According to r2SCAN ΔSCF, a selenium divacancy in SeZn (charge +2, atom: Se with 4 Zn at 2.38 to 2.53 Å, 4.0 Å from the defect) (remark: such values missed their lab check, which had only other elements) has a Se 3d core-level binding energy shift from the defect-free crystal of 0.91 eV, an initial-state Se 3d binding-energy shift with respect to the pristine crystal of 0.92 eV and a core-hole screening component of the selenium 3d XPS chemical shift vs. the defect-free crystal of -0.01 eV.